Q: What does PBEsol give for alpha′-Ag3In (-0.5% (001) biaxial strain)?
A: The average Fermi velocity is 12.04 10⁵ m/s, the direction-averaged Drude plasma frequency is 8.433 eV, the bare in-plane plasma frequency ω_p,ab is 8.459 eV, the Drude plasma energy ħω_p along the c axis is 8.381 eV, the orientation-averaged ρλ product is 9.054 10⁻¹⁶ Ω m² and the resistivity–mean free path product in the basal plane is 8.960 10⁻¹⁶ Ω m².

Q: What does PBE give for NiAl3 [P-6m2] (remark: doubtful)?
A: The average Fermi velocity is 6.009 10⁵ m/s.

Q: What does revPBE give for B11 TiAg (+3% (001) biaxial strain) (remark: doubtful)?
A: The average Fermi velocity is 3.047 10⁵ m/s and the energy difference ΔE with respect to the unstrained lattice is 12.21 meV/atom.

Task: estimate the LDA (VWN) result for beta-LiAg [Pm-3m] (remark: doubtful).
Answer: average Fermi velocity 9.833 10⁵ m/s